First-principles data

## monoclinic HfO2 [P21/c], N–Ti complex (N_O–Ti_Hf), charge +3, on the O site with 3 Hf at 2.04 to 2.14 Å, atom: Ti with 6 O at 1.91 to 2.51 Å and 1 N at 1.99 Å, part of the defect
r2SCAN results
Ti Bader charge q (ground state): 2.22 e

## carbon substituting for oxygen together with added hydrogen near the amorphous HfO2/amorphous InGaZnO4 interface, in the amorphous InGaZnO4, 0.9 Å away from interface 1
r2SCAN results
remark: one site in one model; the glass itself may hold the carrier; the passivant doesn't stay bonded at the defect; includes a wider rearrangement of the stack; an unsure charge correction; its depth differs with its charge; the same calculation in HSE06 missed its lab check
ε(+7/+5) − E_VBM, a-InGaZnO4: 0.70 eV

## galena (PbS), Re on the Pb site
r²SCAN+rVV10 results
nearest-neighbor Re-S distance (charge state +2): 2.47 Å
off-centre displacement of the Re atom at charge +2: 0.00 Å

## NbC [Fm-3m], vacancy-assisted Ni migration, substitutional on the C site, paired with V_C
r2SCAN results
remark: not checked against measurements
binding energy of the solute–vacancy pair (positive values mean binding): -0.05 eV

## MgO [Fm-3m], Ga–Sc complex (Ga_Mg–Sc_Mg), charge -1, spin 1/2, about C2v symmetry, nucleus: Sc with 6 O at 2.15 to 2.32 Å, part of the defect and with the most spin
r²SCAN on HSE06 geometries results
remark: not checked against measurements; the sign means little, as η is near 1
CQ(⁴⁵Sc): -6.80 MHz

## gaseous Mo(vtms)(CO)5, name: pentacarbonyl(vinyltrimethylsilane)molybdenum
binary-encounter-Bethe (BEB) theory on G0W0 levels//ωB97X-D3(BJ) results
remark: not checked against measurements
maximum total electron-impact ionization cross section: 39.5 Å²
electron kinetic energy at the ionisation cross-section peak (E_peak): 78 eV

## free-standing (0001) film of 4 cation layers cut from hexagonal (P-3m1) La2O3, 2 F for each of 1 O removed from each face per 53 Å² cell, 2×2, Miller indices referred to a 3.9 × 3.9 × 6.1 Å cell
HSE06 on r²SCAN+rVV10 geometries results
remark: this method missed its lab check; it may have no barrier to the lower form; only metastable; the k-mesh can miss a band edge
ionization energy from the bulk VBM at the surface with the higher vacuum level: 6.39 eV
IE from the bulk valence band edge (lower-E_vac face): 6.32 eV

## rutile SnO2 [P42/mnm], Os on the Sn site, spin magnetic moments of 3 and 2 μB in charge states +1 and 0, respectively
r2SCAN results
remark: such barriers missed their lab check, and real ones can be far lower
classical barrier for electron capture at charge state +1 (configuration-coordinate diagram): 0.04 eV
Marcus barrier for electron capture in charge state +1: 0.04 eV
classical barrier for hole capture at charge state 0 (configuration-coordinate diagram): 0.27 eV
activation barrier for capture of a hole at charge 0, Marcus model: 0.27 eV